Simulation summary

formula & symmetry & case & method & volume [Å³/atom] \\
\hline
ZrTi$_{3}$O$_{8}$ & P$\bar{4}$m2 & +1.5% strain applied along the [110] axis & GFN1-xTB (tight binding) & 11 \\
K$_{2}$CuAs & Cmcm & P = 3 GPa & PET-MAD-S 1.6 (machine-learned potential) & 25 \\